Simulation summary

DFT-PBEsol predicts that the band of the O-H stretch of hydrogen-bonded OH bonded to Si (the higher in wavenumber of 2 such; one mode per cell) at the reacting site after the step O-H* + HfCl4 → O-HfCl3* + HCl on α-quartz SiO2(10-10), vicinal silanol density 7.6 nm⁻² (cell covering 1.3 square nanometres) (remark: the product may have lower forms) has an average length of the bonds undergoing the stretching vibration of 0.991 angstrom.